With DFT-HSE06, we obtain for Si hopping along Si¹⁺-O-Si⁴⁺ at a Si(111)/SiO2 interface, model A (across 17: Si-O-Si 139°) a defect formation energy relative to the atom in c-Si of 3.47 eV, an energy difference for the hop (final minus initial) of 0.750 eV and a migration barrier of 1.31 eV.